Formula	Symmetry	System	Functional	Remark	Result
amorphous InGaZnO4 of low density (4.75 g/cm³)	-	O atom (bonded to 2 Ga and 1 Zn; 2.88 Å from the defect) at interstitial H (charge -1; as a hydroxyl; nearest metals Zn at 2.5 Å, In at 2.9 Å, Ga at 3.3 Å, Ga at 3.4 Å and Zn at 3.6 Å)	r²SCAN	such values missed their lab check; a learned potential made the glass; it may ionize in a larger cell; metals trap two of the electrons, and in HSE06 such forms are almost never as stable as charge +1	¹⁷O quadrupolar coupling constant C_Q 5.69 MHz; asymmetry parameter of the nuclear quadrupole interaction 0.17
otherwise H-passivated Si(001)-2×1 surface	-	reaction Ge2H6(g) → Ge2H5* + H* (dissociative adsorption) at the two atoms of one dimer (bare Si and bare Si), lateral cell area of 2.36 nm²	r2SCAN+rVV10	this method missed its lab check on barriers	activation barrier from the adsorbed state 0.23 eV; transition state energy with respect to the isolated reactants -0.26 eV; reverse reaction barrier 2.41 eV; max(E_j − E_i) over all states i and later states j of the reaction path 0.23 eV
amorphous phase of In-Ga-Zn-O with 2:2:1 cation stoichiometry	-	O atom (bonded to 2 In and 1 Ga; 3.82 Å from the defect) at interstitial H (charge -1; as a hydroxyl; nearest metals Ga at 2.7 Å, In at 2.7 Å, In at 2.8 Å, In at 2.9 Å and In at 3.1 Å)	LAK on r2SCAN geometries	such values missed their lab check; a learned potential made the glass; metals trap two of the electrons, and in HSE06 such forms are almost never as stable as charge +1	¹⁷O quadrupolar coupling constant C_Q 3.28 MHz
NiSi	Pnma, no. 62	free-standing (010) nanofilm (thickness 1.84 nm), 11 monolayers	r²SCAN	-	optimized spacing between layers 1 and 2, counted from the top surface 1.570 Å; optimized spacing between layers 2 and 3, counted from the top surface 1.671 Å; optimized spacing between layers 3 and 4, counted from the top surface 1.660 Å
binding of HPO4²⁻ to [Mg(H2O)6]²⁺ yielding [Mg(HPO4)(H2O)5] + H2O in aqueous solution	-	ligand, in any protonation state: phosphate	PBE0-D3(BJ)/SMD//B3LYP-D4 with 12 explicit outer waters	the same calculation in ωB97M-V/SMD missed its lab check; the method's mean absolute error on like measurements is 2.2 log units	log stability constant (log₁₀ K) at 25 °C 4.4
Σ3 (112)[1-10] symmetric tilt grain boundary in rock-salt TaC	-	-	RPBE	not checked against measurements	GBE (grain boundary energy) 2.005 J/m2
reaction Ti(CH3CH(CH3)O)3(NH3)* → Ti(CH3CH(CH3)O)3* + NH3* on N/Ti-terminated TiN(100)	-	-	harmonic transition-state theory on rev-vdW-DF2	this method missed its lab check on barriers; the saddle is mainly another motion than the bond's breaking	lg(k_fwd/s⁻¹) at 200 °C 10.0; lg(k_fwd/s⁻¹) at 300 °C 10.6; lg(k_fwd/s⁻¹) at 400 °C 11.0; lg(k_rev/s⁻¹) at 300 °C, site-normalised, unit coverages 9.3
gaseous SiEtF3⁺	-	doublet, cation of: ethyltrifluorosilane	ωB97X-D3(BJ)	-	zero-point energy 1.955 eV
4H-SiC	P63mc, no. 186	V_C–H_i center, most stable geometry for each charge state	r²SCAN	not checked against measurements	relaxation volume in charge state 0 1.6 Å3; rate of change of formation energy with (001) in-plane biaxial tensile strain at charge 0 48 meV/%; strain derivative of the defect formation energy for uniaxial stress along [100] (tensile strain positive), charge state 0, minimum over defect orientations -42 meV/%; rate of change of the formation energy with uniaxial-stress tensile strain along [100], q = 0, highest value over orientations 141 meV/%
F-terminated m-HfO2(-111) (18.3 F nm⁻²)	-	ligand transfer F* + SOCl2 → Cl* + SOFCl, which hands Cl to a top Hf atom (originally bonded to 5 F and 3 O), A = 1.31 nm² per surface cell	ωB97M-V//r2SCAN+rVV10	not checked against measurements; the starting site has a lower form; the surface is metastable, as it has a lower form	initial-state adsorption energy E_ads (negative values indicate binding) -0.84 eV
amorphous phase of In-Ga-Zn-O with 1:3:2 cation stoichiometry	-	O atom (bonded to 2 In, 1 Ga and 1 Zn; 3.92 Å from the defect) at an O vacancy (charge 0; the missing O was bonded to 1 In and 2 Ga; nearest metals Ga at 1.5 Å, Ga at 1.6 Å, In at 2.7 Å, Zn at 3.3 Å and In at 3.5 Å)	HSE06 on r2SCAN geometries	such values missed their lab check; a learned potential made the glass	¹⁷O quadrupolar coupling constant C_Q -2.59 MHz
Ir(111) with a quarter monolayer of O adsorbed at fcc hollows in a (2×2) pattern	-	C atom (bonded to O and S, and to Ir of the surface) of intact adsorbed COS, θ = 0.98 nm⁻²	PBEsol ΔSCF on r2SCAN+rVV10 geometries	not checked against measurements; at best metastable, as a reacted form is lower	C 1s CLS with the bare substrate's work function added, vs. gaseous COS (C site bonded to O and S) -3.81 eV
AlCl3 on Al/Sc-terminated Al3Sc(111)	-	-	rev-vdW-DF2	this method missed its lab check on binding energies	ΔG_ads (harmonic approximation, 200 °C, 10 Pa) -0.60 eV; ΔG_ads (harmonic approximation, 300 °C, 10 Pa) -0.37 eV; ΔG_ads (harmonic approximation, 400 °C, 10 Pa) -0.13 eV
IrAl3	P63/mmc, no. 194	Ir_i	PBEsol + defect scattering theory	not checked against measurements; the lattice has imaginary phonons in one or more functionals; may not be converged with the cell's size; a host atom left its site as it relaxed; may depend on the cell's size	orientationally averaged specific residual resistivity (dilute limit) 71.3 μΩ cm per at.%
bare, unpassivated (110) RuAl	-	Cl atom (bonded to Mo) of intact adsorbed MoCl5, θ = 1.00 nm⁻²	r2SCAN on r2SCAN+rVV10 geometries	at best metastable, as a reacted form is lower; a charge-transfer final state, so the main line may lie higher	Q_Bader of Cl (final state, incl. core-hole charge) 0.03 e; adsorbate Bader electron gain in the core-hole state (overstates charge transfer) 0.93
gas-phase dissociative electron attachment e⁻ + Ge(CH2Ph)Cl3 → GeCl3⁻ + CH2Ph	-	-	ωB97M-V//ωB97X-D3(BJ)	not checked against measurements	reaction threshold energy from thermochemistry at 0 K -1.02 eV
elementary step PF3* → PF2* + F* at the Al/Co-terminated (110) surface of CoAl	-	-	optB88-vdW//rev-vdW-DF2	not checked against measurements	reaction energy for separately adsorbed reactants and products -0.43 eV
isolated neutral P–Mo atom pair	-	lowest electronic state found, interaction energy divided by the bare nuclear Coulomb repulsion	scalar-relativistic r2SCAN	not checked against measurements	ratio of the interatomic potential to the unscreened nuclear Coulomb repulsion at 1.1 Å 0.00828; ratio of the interatomic potential to the unscreened nuclear Coulomb repulsion at 1.2 Å 0.00569; ratio of the interatomic potential to the unscreened nuclear Coulomb repulsion at 1.3 Å 0.00386; ratio of the interatomic potential to the unscreened nuclear Coulomb repulsion at 1.4 Å 0.00246; ratio of the interatomic potential to the unscreened nuclear Coulomb repulsion at 1.5 Å 0.00142; ratio of the interatomic potential to the unscreened nuclear Coulomb repulsion at 1.6 Å 0.000662
α-cristobalite SiO2(101) with 4.9 single silanols per nm²	-	band of the Mo-O stretch of O bonded to Mo and Si (mixed with the Si-O stretch of O bonded to Mo and Si; one mode per cell) at the reacting site before the step O-MoCl4* + H2O → O-MoCl3(OH)* + HCl (earlier: MoCl5 binds at O-H and loses Cl as HCl), 1.6 nm² cell	rev-vdW-DF2	such values missed their lab check in r2SCAN+rVV10	harmonic wavenumber 928 cm-1
Ru	P63/mmc	O trapped at a vacancy, O next to 3 Ru, including the vacancy's formation, O taken from O2 gas	RPBE on rescaled r2SCAN geometries	not checked against measurements	solution energy E_sol excluding zero-point energy 1.70 eV; E_sol incl. r2SCAN ZPE 1.74 eV
Rh2Si(102) slab	Pnma, no. 62	outer planes as cut: Rh/Rh/Rh/Rh at depths of 0.0/0.5/0.9/1.1 Å, axes: 5.5 × 3.9 × 7.4 Å	optB88-vdW//rev-vdW-DF2	not checked against measurements	surface energy per unit area (at mid-range chemical potentials) 2.95 J/m2
β-Si3N4	-	Re_Si, overall spin moment 1 μB when the defect charge is -4, 2 μB when it is -5, metastable arrangement when it is -4	HISS	one charge is never the lowest (negative U); a lower electronic state was found; an unsure charge correction; such values missed their lab check	photon energy of vertical emission on electron capture at charge -4, if radiative 1.03 eV; E_opt (vertical), electron photoionization to the conduction band from charge -5 2.32 eV; vertical photoluminescence energy for hole capture at charge -5 4.31 eV; vertical valence-band-to-defect transition energy, initial charge -4 5.59 eV
zb-GaN:Mg,Zr with Mg on 4.17% and Zr on 4.17% of cation sites	-	fully relaxed, single Ga44Mg2Zr2N48 SQS	HSE06 on r2SCAN+rVV10 geometries	not checked against measurements	energy relative to the wurtzite phase 34.1 meV per formula unit
first transition state in the aqueous cleavage of the Si-C bond of Si(OH)3-CH2SiH3 (a cluster model of SiC or SiCO) by OH⁻ with N(CH3)4⁺	-	3 further explicit waters, etchant at 1 mol/L, its parts already together, associative path; at this point: Si-O forms	ωB97M-V/SMD//B3LYP-D4	-	Wiberg bond index of the Si–C bond to the leaving group 0.75; q_IAO(central Si) 1.78 e; IAO partial charge of the leaving carbon atom -1.12 e; bond order (Wiberg) of the nascent Si–O bond 0.22